DFT results

With transition-state theory on r2SCAN+rVV10 (no better than guessing on published processes), we obtain for the initial uptake of WF6 after the inhibitor butanethiol (100 Pa; a layer with a one-molecule gap in each cell wherever it stays) on bare TiN(100) versus amorphous SiO$_2$ with 4.1 OH per nm² (precursor gas at 10 Pa) (remark: this method missed its lab check on sticking probabilities; first steps on ideal surfaces, not a film's selectivity; one patch of a glass that a learned potential made; the slab has a lower form; this approach missed its lab check on selectivity; uptake on TiN(100) is rough) a log₁₀ of the uptake-rate ratio of TiN(100) to SiO$_2$ at 250 °C of 4.2.